Computed values

crystal & space group & system & theory & remark & result & expt. \\
\hline
(001)-oriented orthorhombic NaCuF3 surface & Pnma, No. 62 & 5.4 Å slab & HSE06 hybrid DFT & - & calculated band gap 4.24 eV & - \\
CuHfNS & R-3m & (11-20) surface, 5.4 Å film & r2SCAN+D3(BJ)-ATM & - & surface energy 1.48 J/m2 & - \\
HfZrTa2Se8 & Cm & V substituting for Ta (site 2 of 2), 1 in 4 & r2SCAN+rVV10 & doubtful & density of states within about 0.4 eV of the Fermi level 0.322 states/eV per atom; spin polarisation near the Fermi level 25.05 %; net spin moment of the cell 2.218 μB; largest spin moment on one atom 1.946 μB & - \\
Pd6Ge2As & P-62m & (10-10) surface, 5.9 Å film & rev-vdW-DF2 & doubtful: it includes the strain energy of another functional's geometry & surface energy 1.50 J/m2 & - \\
Mg2NiGa3 & Cmcm & (010) surface, 4.2 Å film & HSE06 hybrid DFT & doubtful & density of states within about 0.2 eV of the Fermi level 0.406 states/eV per atom & - \\
tetragonal MgPt2Ni & P4/mmm, No. 123 & neutral Ni vacancy, 32-site supercell & DFT (PBEsol) & - & density of states within about 0.4 eV of the Fermi level 0.891 states/eV per atom; spin polarisation near the Fermi level -15.24 %; largest spin moment on one atom 0.727 μB & - \\
CoNi4Cu3 & P1 & - & HSE06 hybrid DFT & - & calculated band gap 0.00 eV & - \\
(10-10)-oriented hexagonal Sc3Pd2Al3Si surface & P-62m, No. 189 & 6.1 Å slab & HSE06 hybrid DFT & - & work function 3.53 eV & - \\
La3Sb2S & P-3m1 & neutral S-on-Sb antisite, 24-atom cell, from the pure elements & SCAN & doubtful: it includes the strain energy of another functional's geometry & formation energy -1.72 eV & - \\
tetragonal Ti4O5 & I4/m, No. 87 & In substitutional on Ti, 1 out of 16 & DFT (PBEsol) & - & substitution energy 5.28 eV & - \\
B2 VRu & Pm-3m & Pb substituting for V, 1 in 16 & MS-PBEl & - & density of states within about 0.4 eV of the Fermi level 1.327 states/eV per atom & - \\
monoclinic InSe & C2/m, No. 12 & - & sX-LDA & - & calculated band gap 0.76 eV & InSe (γ, R3m): band gap 1.26 eV (single crystal, 300 K, direct) \\
WAl12 & Im-3 & Ti substituting for W, 1 in 4 & DFT (PBEsol) & - & density of states within about 0.4 eV of the Fermi level 0.412 states/eV per atom & - \\
(100)-oriented tetragonal CrP surface & I41md, No. 109 & 6.0 Å slab & PBEsol+DMFT & - & largest lasting moment of a d shell in the paramagnet 3.215 μB; largest instantaneous moment of a d shell 3.525 μB & - \\
(001)-oriented orthorhombic MnFeB3 surface & Cmcm, No. 63 & 10.3 Å slab & HSE06 hybrid DFT & - & calculated band gap 0.00 eV & - \\
triclinic Ga3Al2InSb3As3 & P1, No. 1 & - & DFT (PBEsol) & - & reflectance at 589 nm 42.04 %; refractive index at 589 nm 4.285; extinction coefficient at 589 nm 1.281; refractive index at 193 nm 0.834; extinction coefficient at 193 nm 2.343 & - \\
CsRbCaCl4 & - & (100) slab, ca. 8 Å thick, outermost calcium exchanged for barium & HSE06 hybrid DFT & - & calculated smallest direct gap 5.650 eV & - \\
1T-VS2 & P-3m1, No. 164 & - & HSE06+D3(BJ) & - & largest spin moment on one atom 1.159 μB & - \\
trigonal PbSi5Ge6 & P3m1, No. 156 & P substitutional on Ge (site 2 of 6), 1 out of 18 & DFT (PBEsol) & - & substitution energy -0.21 eV & - \\
Ba3Pt7Cu2 & R-3m & neutral Pt-on-Cu antisite, 36-atom cell & DFT (PBEsol) & - & density of states within about 0.4 eV of the Fermi level 0.472 states/eV per atom & - \\
tetragonal K2Li2SSe & P4mm, No. 99 & As substitutional on S, 1 out of 4 & HSE06 hybrid DFT & - & lattice constant a 4.467 Å; lattice constant c 7.107 Å; mean distance from the doped site to its 4 nearest neighbours 2.690 Å; change in volume per atom 2.880 % & - \\
Ca4Mg3H14 & P31m & - & DD-r2SCANH & - & calculated widest gap near the Fermi level 5.241 eV; calculated gap between filled and empty levels 5.241 eV & - \\
Ba2MgAu4Si3 & P-4m2 & neutral Mg-on-Si antisite (4-fold site), 40-atom cell & r2SCAN meta-GGA & - & mean outward shift of the defect site's first shell of neighbours 0.149 Å; largest shift of a host atom 0.149 Å & - \\
NbCo3C4 & Pm-3m & - & r2SCAN+rVV10 & - & density of states within about 0.4 eV of the Fermi level 0.426 states/eV per atom & - \\